{"compound": "SnSi3C4", "space_group": "P-43m", "system": "at 8 GPa", "method": "PBEsol", "frequency of the lowest Γ-point optical mode (negative values denote imaginary frequencies) [cm-1]": 217.4, "orientationally averaged electronic relative permittivity ε_r,∞": 7.917, "zero-frequency electronic refractive index (directional average)": 2.814, "extraordinary minus ordinary refractive index": 0.000}